{"compound": "TaPdZn2(110) surface", "space_group": "P4/mmm", "system": "8.1 Å thick layer", "method": "r²SCAN", "calculated band gap [eV]": 0.0}